Simulation summary

CH3C(O)CHC(CH2)O adsorbed on Al-terminated NiAl(100) by optB88-vdW//rev-vdW-DF2 (remark: the same calculation in rev-vdW-DF2 missed its lab check) → ΔE_f (vs. CH4(g), H2O(g), H2(g)) 1.13 eV